Calculated properties

Formula & Symmetry & Case & Functional & Result \\
\hline
RbSrRhF$_6$ & F-43m, cubic & - & MN15-L & calculated bandgap 3.00 eV \\
K$_2$Li$_4$SbAs & Pmm2, orthorhombic & - & r2SCAN & threshold energy for strong absorption (10 per micrometer) 2.515 eV; 589 nm reflectivity 24.42 %; refractive index at 589 nm 2.948; refractive index at 193 nm 0.918; extinction coefficient at 193 nm 1.514 \\
Al$_4$B$_2$N$_2$As$_3$P & P1, triclinic & at 10 GPa & evGW0@r²SCAN & calculated bandgap 0.81 eV \\
Nb$_6$InGa & Pm-3, cubic & -1.2% uniaxial strain along [111] & r2SCAN & applied uniaxial stress (σ > 0 for tension) -1.306 GPa \\